formula; space group; system; theory; result
PbRbP; P63mc, No. 186; constrained to the RbPbAs lattice; DFT-HSE06; "mean distance to the nearest neighbour 2.975 Å; mean distance from the P site to its 3 nearest neighbours 2.794 Å"
ordered Ti0.25Zr0.75O2; P-4m2, No. 115; constrained to the HfZr3O8 lattice; DFT-PBEsol; "mean distance to the nearest neighbour 2.041 Å; mean distance from the Ti site to its 4 nearest neighbours 1.999 Å"
BiOsSr2O6; R-3, No. 148; constrained to the Ba2OsBiO6 lattice; DFT-r2SCAN; "mean distance to the nearest neighbour 2.150 Å; mean distance from the Sr site to its 9 nearest neighbours 2.877 Å"
MgInSnSb; P4mm; on the lattice of MgInSnBi; DFT-PBEsol; "mean distance to the nearest neighbour 3.202 Å; mean distance from the Sb site to its 12 nearest neighbours 3.331 Å"